[r²SCAN+rVV10] benzaldehyde adsorbed on amorphous SiO2 with 4.1 OH per nm², molecular adsorption, coverage 0.69 nm⁻² (remark: one small patch, and a learned potential made the glass; the surface is metastable, as it has a lower form; at best metastable, as a reacted form is lower in r2SCAN+rVV10): E_def(surface) = 0.24 eV, adsorbate strain energy (distortion/interaction analysis) = 0.06 eV, adsorbate-surface interaction energy relative to the deformed fragments = -1.64 eV, change in nonlocal dispersion energy on adsorption = -0.47 eV